Computed values

## Li2Mg2Ni4Sb7Sc3Zn3 [I-4m2]
HSE06 hybrid DFT results
density: 5.99 g/cm³
energy above competing phases: 23 meV/atom

## PHF4 [P21/c]
r²SCAN+rVV10 results
density: 2.54 g/cm³
energy above competing phases: 24 meV/atom
cohesive energy: 3.85 eV/atom

## Al4O12Si3 [I-42d]
r2SCAN meta-GGA results
density: 3.59 g/cm³
energy above competing phases: 20 meV/atom
cohesive energy: 6.45 eV/atom

## sigma-Al4Ta11
r2SCAN meta-GGA results
density: 13.42 g/cm³
energy above competing phases: 43 meV/atom
cohesive energy: 6.99 eV/atom
states at Fermi level: 0.89 per eV per atom

## YTa6O12 [Imm2]
r2SCAN meta-GGA results
density: 9.68 g/cm³
energy above competing phases: -26 meV/atom
cohesive energy: 7.51 eV/atom
states at Fermi level: 0.11 per eV per atom

## As8Be2Ga3InSn2 [P-4]
r2SCAN meta-GGA results
density: 5.27 g/cm³
energy above competing phases: 8 meV/atom
cohesive energy: 3.32 eV/atom

## CrO6TaTi [P312]
r2SCAN meta-GGA results
density: 6.70 g/cm³
energy above competing phases: 27 meV/atom
cohesive energy: 6.66 eV/atom

## As8HgMg [P2_1]
r2SCAN meta-GGA results
density: 5.62 g/cm³
energy above competing phases: 37 meV/atom
cohesive energy: 2.63 eV/atom

## Cu2K2SSe [P-6m2]
r²SCAN+rVV10 results
density: 3.92 g/cm³
energy above competing phases: 29 meV/atom
cohesive energy: 3.46 eV/atom

## Al2MgN4Ti [Pc]
r2SCAN meta-GGA results
density: 3.34 g/cm³
cohesive energy: 5.62 eV/atom

## In27Rb8Sb19 [R3m]
r²SCAN+rVV10 results
density: 5.57 g/cm³
energy above competing phases: -8 meV/atom
cohesive energy: 2.75 eV/atom

## GaVO4 (gallium orthovanadate) [P3_121]
r2SCAN meta-GGA results
density: 3.30 g/cm³
energy above competing phases: 20 meV/atom
cohesive energy: 5.46 eV/atom

## Mg5Pd5Sb [P3m1]
r²SCAN+rVV10 results
density: 6.92 g/cm³
energy above competing phases: 8 meV/atom
cohesive energy: 3.78 eV/atom
states at Fermi level: 0.29 per eV per atom

## Bi5Te7Y6 [Pccm]
r²SCAN+rVV10 results
density: 7.75 g/cm³
energy above competing phases: 31 meV/atom
cohesive energy: 4.37 eV/atom
states at Fermi level: 0.16 per eV per atom

## AlBe2CuO4 [P-3m1]
r2SCAN meta-GGA results
density: 4.32 g/cm³
energy above competing phases: 2 meV/atom
cohesive energy: 5.94 eV/atom

## Ag2Ge3P6Sn2 [I-42m]
r²SCAN+rVV10 results
density: 5.09 g/cm³
energy above competing phases: 38 meV/atom
cohesive energy: 3.62 eV/atom

## Cu5Sc3Se7 [P3]
r²SCAN+rVV10 results
density: 5.71 g/cm³
energy above competing phases: 36 meV/atom
cohesive energy: 4.51 eV/atom

## O9P2SiV [P4/ncc]
r²SCAN+U results
density: 3.04 g/cm³
energy above competing phases: 6 meV/atom

## AsHf2Te2 [R-3m]
r²SCAN+rVV10 results
density: 8.85 g/cm³
energy above competing phases: -7 meV/atom
cohesive energy: 5.35 eV/atom
states at Fermi level: 0.29 per eV per atom

## Cu5Ga3Al2Se9S [C2]
r2SCAN meta-GGA results
density: 5.14 g/cm³
energy above competing phases: 8 meV/atom
cohesive energy: 3.71 eV/atom

## B6MgSc2 [R-3m]
r2SCAN meta-GGA results
density: 3.33 g/cm³
cohesive energy: 5.86 eV/atom
states at Fermi level: 0.223 per eV per atom

## AsCuTe2 [Pnma]
r²SCAN+rVV10 results
density: 6.15 g/cm³
cohesive energy: 3.05 eV/atom

## D019 InTi3
DFT (PBEsol) results
density: 6.15 g/cm³
states at Fermi level: 0.76 per eV per atom

## AlGeH4NO4 [Cc]
r2SCAN meta-GGA results
density: 2.74 g/cm³
energy above competing phases: 0 meV/atom
cohesive energy: 4.52 eV/atom

## Li3S2Se4Zr3 [Fddd]
r2SCAN meta-GGA results
density: 4.90 g/cm³
energy above competing phases: 69 meV/atom
cohesive energy: 4.72 eV/atom
states at Fermi level: 0.35 per eV per atom

## MgGa2O4 (magnesium gallium oxide) [P4_122]
r2SCAN meta-GGA results
density: 5.35 g/cm³
energy above competing phases: -53 meV/atom
cohesive energy: 5.07 eV/atom
lab value: MgGa2O4 (spinel, Fd-3m): density 5.298 g/cm³ (X-ray density)

## Cs2Ni2O12W3 [C2/m]
r²SCAN+U results
density: 6.31 g/cm³
energy above competing phases: 116 meV/atom

## Y2W3O12 [P-1]
r2SCAN meta-GGA results
density: 6.68 g/cm³
energy above competing phases: 17 meV/atom
cohesive energy: 6.75 eV/atom
lab value: Y2W3O12 (Pbcn): density 4.4 g/cm³

## Cu4Hf3Si2 [P-62m]
r2SCAN meta-GGA results
density: 10.44 g/cm³
energy above competing phases: -27 meV/atom
cohesive energy: 5.42 eV/atom
states at Fermi level: 0.33 per eV per atom

## ZrGeO4 [I41/amd]
r2SCAN meta-GGA results
density: 5.35 g/cm³
energy above competing phases: 20 meV/atom
cohesive energy: 6.27 eV/atom

## L10 CoPt [P4/mmm]
r2SCAN meta-GGA results
density: 15.79 g/cm³
energy above competing phases: 3 meV/atom
cohesive energy: 5.31 eV/atom
states at Fermi level: 0.70 per eV per atom
lab value: CoPt (phase not stated): density 15.7 g/cm³ (X-ray density)

## SeOF2 (seleninyl difluoride) [Pca2_1]
r²SCAN+D4 results
density: 3.51 g/cm³
energy above competing phases: -41 meV/atom